LiSr4BiTe3 (space group P-3m1, no. 164); HSE; calculated minimum vertical gap between the valence and conduction bands 2.11 eV; calculated energy gap including spin-orbit interaction 0.68 eV
Ga3BO6 (space group Pnma); r²SCANh; calculated minimum vertical gap between the valence and conduction bands 4.88 eV; calculated energy gap including spin-orbit interaction 4.78 eV; calculated density 5.77 g cm⁻³; formation energy with respect to competing phases 23 meV atom⁻¹
SrSiP2 (space group I-42d); HSEsol; calculated minimum vertical gap between the valence and conduction bands 1.75 eV; calculated energy gap including spin-orbit interaction 1.75 eV; calculated density 3.31 g cm⁻³; formation energy with respect to competing phases 16 meV atom⁻¹
Cd2TeS (space group Pmc21); HSE; calculated minimum vertical gap between the valence and conduction bands 1.03 eV; calculated energy gap including spin-orbit interaction 0.87 eV
PtGe3O8 (space group C2/c, no. 15); r²SCAN; calculated minimum vertical gap between the valence and conduction bands 2.44 eV
Bi2GeS4 (space group R-3m); HSE; calculated minimum vertical gap between the valence and conduction bands 1.22 eV; calculated energy gap including spin-orbit interaction 0.74 eV
BeAl2SiP4 (space group Pc, no. 7); HSE; calculated minimum vertical gap between the valence and conduction bands 2.28 eV; calculated density 2.41 g cm⁻³; formation energy with respect to competing phases 23 meV atom⁻¹
Si2(CN2)N2 (space group Aea2, no. 41); HSEsol; calculated minimum vertical gap between the valence and conduction bands 5.78 eV; calculated density 2.25 g cm⁻³; formation energy with respect to competing phases 102 meV atom⁻¹